Computed values

Crystal & System & Method & Remark & Result \\
\hline
MoO$_2$I$_2$(ads) → MoOI$_2$(ads) + O(ads) on Mo(110) at a C$_2$H$_5$ precoverage of 3.6 nm⁻² & simulation cell of 1.12 nm² in the surface plane & harmonic transition-state theory on rev-vdW-DF2 & this method missed its lab check on clean surfaces' barriers; the layer rearranges into a higher form than its reference, and a lower one may exist; may be too fast, as any rise to the separated fragments isn't counted & log10 of the forward rate constant in s⁻¹ at 200 °C 6.0; log10 of the forward rate constant in s⁻¹ at 300 °C 7.2; log10 of the forward rate constant in s⁻¹ at 400 °C 8.0; log10 of the reactive sticking coefficient at 300 °C, neglecting site blocking by the layer 0.0 \\
Al(CH$_3$)Cl* → Al(CH$_3$)* + Cl* on Rh(100) & - & harmonic transition-state theory on RPBE//rev-vdW-DF2 & the path may rise further; only an estimate, as no saddle converged & log10 of the forward rate constant in s⁻¹ at 200 °C 7.3; log10 of the forward rate constant in s⁻¹ at 300 °C 8.2; log10 of the forward rate constant in s⁻¹ at 400 °C 8.8; common logarithm of the rate constant of the back reaction in s⁻¹ per site, at 300 °C and unit coverages 3.7 \\
the reaction Ir(C2H4)2(Cp)* → Ir(cyclo[CCHCHCHCH])(C2H4)2* + H* on Ir(111) precovered with 3.7 NH per nm² & 1.61 nm² cell & harmonic transition-state theory on r²SCAN+rVV10//rev-vdW-DF2 & the same calculation in rev-vdW-DF2 missed its lab check on clean surfaces' barriers; the layer has a lower arrangement that the search missed; the layer rearranges into a lower form than its reference; the search may have missed a lower arrangement of the layer; may be too fast, as any rise to the separated fragments isn't counted & log10 of the forward rate constant in s⁻¹ at 200 °C 11.6; log10 of the forward rate constant in s⁻¹ at 300 °C 11.8; log10 of the forward rate constant in s⁻¹ at 400 °C 11.9 \\